formula & symmetry & system & functional & result & measured \\
\hline
CaLi2In & Fm-3m & on the lattice of CaAu2In & r2SCAN-L & electronic DOS in a window of about ±0.2 eV centered on the Fermi energy 0.643 states/eV per atom; avg. Fermi velocity v$_F$ 4.182 10⁵ m/s & - \\
trigonal CaBiAsO$_6$ & P312 & (11$\bar{2}$0) biaxial strain, ε = -0.5% & WC & calculated electronic band gap 1.8 eV & - \\
tetragonal La$_2$AsSe & P4/mmm & - & SevenNet-0 (machine-learned potential) & lowest optical phonon frequency at Γ (imaginary shown as negative) 53.58 cm-1 & - \\
trigonal CaTa$_2$O$_6$ & P$\bar{3}$1m & - & N12-SX & calculated electronic band gap 6.0 eV & CaTa2O6 (phase not stated): band gap 4.0 eV \\